At the PBE0-D3(BJ)/SMD//B3LYP-D4 with no outer waters level, the reaction of [VO(OH)3] with C2H5NO2 in water to give [VO2(C2H4NO2)(H2O)] and H2O (ligand, in any protonation state: glycinate) (remark: not checked against measurements, and ωB97M-V/SMD's mean absolute error on binding constants is 8.1 log units) shows a common logarithm of the reaction equilibrium constant at 25 °C of 0.0.